orthorhombic ordered In0.4Ga0.2Al0.4As (No. 44), (010) facet, 6.2 Å thick / HSE / mean NN distance: 2.501 Å / height difference between the highest and lowest nuclei in the film: 4.711 Å / closest atom–atom distance: 2.448 Å
tetragonal CoFeTa4 (No. 97), (100) facet, 9.0 Å thick / r²SCAN / mean NN distance: 2.496 Å / height difference between the highest and lowest nuclei in the film: 7.585 Å / closest atom–atom distance: 2.399 Å
hexagonal Zn6Pd3La2 (No. 189), (10-10) facet, 6.6 Å thick / r²SCAN / mean NN distance: 2.639 Å / height difference between the highest and lowest nuclei in the film: 5.077 Å / closest atom–atom distance: 2.501 Å
tetragonal La2MgCa (No. 99), (110) facet, 7.8 Å thick / r²SCAN / mean NN distance: 3.386 Å / height difference between the highest and lowest nuclei in the film: 5.441 Å / closest atom–atom distance: 3.310 Å
ZrPdSb (Pnma), (001) surface, 7.9 Å film / r²SCAN / mean NN distance: 2.737 Å / height difference between the highest and lowest nuclei in the film: 6.487 Å / closest atom–atom distance: 2.661 Å
monoclinic FeYF6 (No. 12), free-standing 2D crystal, number of layers: 2 / r2SCAN+rVV10 / mean NN distance: 1.972 Å / thickness t measured between outermost atomic centres: 5.854 Å / average interlayer spacing: 3.580 Å
TiPdAu2 (Pmmn), (100) surface, 9.4 Å film / r²SCAN / mean NN distance: 2.678 Å / height difference between the highest and lowest nuclei in the film: 7.233 Å / closest atom–atom distance: 2.608 Å
trigonal palladium(II) hexafluoropalladate(IV) (PdF3) (No. 150), (10-10) facet, 15.6 Å thick / r²SCAN / mean NN distance: 1.950 Å / height difference between the highest and lowest nuclei in the film: 13.52 Å / closest atom–atom distance: 1.851 Å
monoclinic Sn4Ni2Pd (No. 12), (001) facet, 10.1 Å thick / r²SCAN / mean NN distance: 2.582 Å / height difference between the highest and lowest nuclei in the film: 8.471 Å / closest atom–atom distance: 2.467 Å
tetragonal AlPdZr2 (No. 123), (110) facet, 8.5 Å thick / r²SCAN / mean NN distance: 2.840 Å / height difference between the highest and lowest nuclei in the film: 6.515 Å / closest atom–atom distance: 2.807 Å
rhombohedral ordered ScAs0.5Sb0.5 (No. 166), (11-20) facet, 3.9 Å thick / r²SCAN / mean NN distance: 2.644 Å / height difference between the highest and lowest nuclei in the film: 2.758 Å / closest atom–atom distance: 2.584 Å
Ni5AlSe2 (I4/mmm), sheet, 3 layers / r2SCAN+D3(BJ) / mean NN distance: 2.351 Å / thickness t measured between outermost atomic centres: 24.70 Å / average interlayer spacing: 9.104 Å
tetragonal InV2 (No. 139), (110) facet, 8.9 Å thick / r²SCAN / mean NN distance: 2.487 Å / height difference between the highest and lowest nuclei in the film: 7.299 Å / closest atom–atom distance: 2.318 Å
triclinic ReSTe (No. 2), free-standing 2D crystal, number of layers: 3 / HSE06+D3 / mean NN distance: 2.431 Å / thickness t measured between outermost atomic centres: 16.58 Å / average interlayer spacing: 6.560 Å
Nb2BAs (P63/mmc), (11-20) surface, 6.7 Å film / r²SCAN / mean NN distance: 2.306 Å / height difference between the highest and lowest nuclei in the film: 5.584 Å / closest atom–atom distance: 2.193 Å
triclinic Sn2VBaF8 (No. 2), (010) facet, 11.0 Å thick / r²SCAN / mean NN distance: 2.119 Å / height difference between the highest and lowest nuclei in the film: 9.714 Å / closest atom–atom distance: 2.013 Å
cubic PtFeMnTi (No. 216), (110) facet, 6.4 Å thick / GGA-PBEsol (remark: doubtful) / mean NN distance: 2.488 Å / height difference between the highest and lowest nuclei in the film: 4.481 Å / closest atom–atom distance: 2.356 Å
monoclinic Sc6As2S (No. 12), (010) facet, 7.4 Å thick / r²SCAN / mean NN distance: 2.597 Å / height difference between the highest and lowest nuclei in the film: 5.751 Å / closest atom–atom distance: 2.465 Å
rhombohedral Ni4PdCo2 (No. 166), (11-20) facet, 5.0 Å thick / r²SCAN / mean NN distance: 2.392 Å / height difference between the highest and lowest nuclei in the film: 4.307 Å / closest atom–atom distance: 2.350 Å
rhombohedral In2ScSe4 (No. 166), free-standing 2D crystal, number of layers: 2 / r2SCAN+D3(BJ) / mean NN distance: 2.639 Å / thickness t measured between outermost atomic centres: 24.15 Å / average interlayer spacing: 13.61 Å
MnAu3 (I4/mmm), (100) surface, 6.0 Å film / GGA-PBEsol / mean NN distance: 2.808 Å / height difference between the highest and lowest nuclei in the film: 3.989 Å / closest atom–atom distance: 2.773 Å
Cs2AgCl (Cmcm), (001) surface, 4.9 Å film / r²SCAN / mean NN distance: 3.257 Å / height difference between the highest and lowest nuclei in the film: 2.917 Å / closest atom–atom distance: 2.895 Å
CeIrSb (Pnma), (010) surface, 4.5 Å film / r²SCAN / mean NN distance: 2.636 Å / height difference between the highest and lowest nuclei in the film: 2.988 Å / closest atom–atom distance: 2.628 Å
tetragonal BiLaBa (No. 139), (100) facet, 9.9 Å thick / r²SCAN / mean NN distance: 3.402 Å / height difference between the highest and lowest nuclei in the film: 7.888 Å / closest atom–atom distance: 3.219 Å
TaIr4Al5 (P4/mmm), (110) surface, 8.3 Å film / r²SCAN / mean NN distance: 2.546 Å / height difference between the highest and lowest nuclei in the film: 6.656 Å / closest atom–atom distance: 2.491 Å
Fe2Co5Si (Pbam), (100) surface, 7.2 Å film / r²SCAN / mean NN distance: 2.349 Å / height difference between the highest and lowest nuclei in the film: 6.572 Å / closest atom–atom distance: 2.319 Å
ScAg8 (I4/mmm), (110) surface, 6.1 Å film / r²SCAN / mean NN distance: 2.893 Å / height difference between the highest and lowest nuclei in the film: 4.104 Å / closest atom–atom distance: 2.882 Å
triclinic Cu3Au2Pt2 (No. 2), (010) facet, 10.7 Å thick / r²SCAN / mean NN distance: 2.599 Å / height difference between the highest and lowest nuclei in the film: 9.787 Å / closest atom–atom distance: 2.560 Å
L21 SnPd2Tb, (110) facet, 4.7 Å thick / GGA-PBEsol / mean NN distance: 2.742 Å / height difference between the highest and lowest nuclei in the film: 2.824 Å / closest atom–atom distance: 2.733 Å
monoclinic PtHf3S8 (No. 10), free-standing 2D crystal, 1-layer-thick film / r2SCAN+D3(BJ) / mean NN distance: 2.489 Å / thickness t measured between outermost atomic centres: 3.036 Å / lattice constant a: 3.615 Å / lattice parameter b: 12.20 Å
orthorhombic distrontium stannate (Sr2SnO4) (No. 64), (110) facet, 5.2 Å thick / HSE / mean NN distance: 2.112 Å / height difference between the highest and lowest nuclei in the film: 4.587 Å / closest atom–atom distance: 1.967 Å
Ti3In2, (10-11) film, about 8 Å thick ({411} on the underlying cubic axes), with Al for the outermost In / GGA-PBEsol / mean NN distance: 2.717 Å / thickness t measured between outermost atomic centres: 6.433 Å / substituent–host nearest-neighbor distance in the film: 2.634 Å